Simulation summary

According to WC, BeCd3S4 (I-42m) (remark: doubtful: it includes the strain energy of another functional's geometry) has a formation energy of -0.7 eV per atom.

At the hybrid DFT (HSE06) level, BaSrSn2O4 (Pmm2, no. 25) shows a formation energy of -2.0 eV per atom.

According to PBEsol+D3, NaInSe2 (R-3m) (remark: doubtful: it includes the strain energy of another functional's geometry) has a formation energy of -0.9 eV per atom.

According to r²SCAN+rVV10, Mg4MnPd5 (P4/mmm, no. 123) (remark: not the ground state) has a formation energy of -0.7 eV per atom.

At the DFT-LDA level, Mg4CoIr3Sn4 (I-42m, no. 121) (remark: doubtful: it includes the strain energy of another functional's geometry) shows a formation energy of -0.3 eV per atom.

At the TM level, Ru2ZnAl3 (P4/mmm, no. 123) (remark: doubtful: it includes the strain energy of another functional's geometry) shows a formation energy of -0.5 eV per atom.

According to DFT-LDA, MgCd3SeTe3 (P3m1, no. 156) (remark: doubtful: it includes the strain energy of another functional's geometry) has a formation energy of -0.4 eV per atom.

According to optB88-vdW, K2PdCdHgCl8 (Cm, no. 8) (remark: doubtful: it includes the strain energy of another functional's geometry) has a formation energy of -1.3 eV per atom.

At the DFT (PBEsol) level, Pd2Te3 (R-3) shows a formation energy of -0.3 eV per atom.

According to PET-OMat-S (machine-learned potential), CsRbNbCl4Br2 (I-4m2, no. 119) has a formation energy of -1.7 eV per atom.

According to MACE-MPA-0 (machine-learned potential), BaAu4As2 (C2/m, no. 12) has a formation energy of -0.3 eV per atom.

According to DFT-LDA, IrIn2O6 (P4_2/mnm, no. 136) (remark: doubtful: it includes the strain energy of another functional's geometry) has a formation energy of -1.5 eV per atom.

According to DFT-LDA, TiTa (P4/nmm) (remark: doubtful: it includes the strain energy of another functional's geometry) has a formation energy of 0.1 eV per atom.

At the N12 level, MnNi6Sb (P-6m2, no. 187) (remark: not the ground state; doubtful: it includes the strain energy of another functional's geometry) shows a formation energy of -0.2 eV per atom.

According to WC, Zn3Ga2Ge3N8 (P-4, no. 81) (remark: doubtful: it includes the strain energy of another functional's geometry) has a formation energy of -0.3 eV per atom.

At the DFT (r2SCAN) level, Mn2CoNi (I-4m2) (remark: doubtful: it relaxed to a cell whose proportions differ from the given one's by over 8%) shows a formation energy of 0.0 eV per atom.